LuIr4B4 [P42/n] was studied in DFT-r2SCAN, where its total magnetic moment per atom equals 0.00 μ_B/atom. Pt2Ga3 [P-3m1] was studied in DFT-r2SCAN, where its total magnetic moment per atom equals 0.00 μ_B/atom. Within DFT-r2SCAN, Sr13Ti12GeO39 [R-3] is found to have a total magnetic moment per atom of 0.00 μ_B/atom. half-Heusler ThPtSn was studied in r²SCAN+rVV10, where its total magnetic moment per atom equals 0.00 μ_B/atom. Within r²SCAN+rVV10, BaLa2C6 [Fmmm] is found to have a total magnetic moment per atom of 0.00 μ_B/atom. Within DFT-r2SCAN, RbBe2F5 [P4_132] is found to have a total magnetic moment per atom of 0.00 μ_B/atom. Within BEEF-vdW, Y2Ni2Sn [Immm] is found to have a total magnetic moment per atom of 0.00 μ_B/atom. Within r²SCAN+rVV10, CaPt2Ge2 [P4/nmm] is found to have a total magnetic moment per atom of 0.00 μ_B/atom. Within DFT-r2SCAN, CZSiS [Pnma] is found to have a total magnetic moment per atom of 0.00 μ_B/atom. Within r²SCAN+rVV10, BaPtZn [P6_3/mmc] is found to have a total magnetic moment per atom of 0.00 μ_B/atom. Within DFT-PBE, ordered Cs0.5Li1.5Pt3 [P-31m] is found to have a total magnetic moment per atom of 0.00 μ_B/atom. Within DFT-r2SCAN, ZrVAs [P-62m] is found to have a total magnetic moment per atom of 0.47 μ_B/atom. NiPo [P63/mmc] was studied in r²SCAN+rVV10, where its total magnetic moment per atom equals 0.00 μ_B/atom. c-boron nitride was studied in r²SCAN+rVV10, where its total magnetic moment per atom equals 0.00 μ_B/atom. Within DFT-r2SCAN, LaGdAl2O6 [R32] (remark: the magnetic order is undecided) is found to have a total magnetic moment per atom of 0.70 μ_B/atom. YPt2Sn [P63/mmc] was studied in DFT-PBEsol, where its total magnetic moment per atom equals 0.00 μ_B/atom. Within DFT-r2SCAN, BaZnOS [Cmcm] is found to have a total magnetic moment per atom of 0.00 μ_B/atom. Within DFT-r2SCAN, CdSnF6 [R-3] is found to have a total magnetic moment per atom of 0.00 μ_B/atom. Within DFT-r2SCAN, NpGa2Ge [P4/mmm] is found to have a total magnetic moment per atom of 0.00 μ_B/atom. Within r²SCAN+rVV10, ThNiSi [I4_1md] is found to have a total magnetic moment per atom of 0.00 μ_B/atom. Sc2Co3Si5 [C2/c] was studied in DFT-r2SCAN (remark: the magnetic order is undecided), where its total magnetic moment per atom equals 0.00 μ_B/atom. Within r²SCAN+rVV10, RbCaAs [P4/nmm] is found to have a total magnetic moment per atom of 0.00 μ_B/atom. bismuth thioiodide [P3m1] was studied in r²SCAN+rVV10, where its total magnetic moment per atom equals 0.00 μ_B/atom. Within DFT-r2SCAN, LuCu3S3 [R-3] is found to have a total magnetic moment per atom of 0.00 μ_B/atom.